Ag$_8$Zn$_2$Sn (No. 10) was studied in DFT-r2SCAN, where its first-neighbor distance r(Ag–Zn) equals 2.65 Å and its first-neighbor distance r(Ag–Sn) equals 2.82 Å.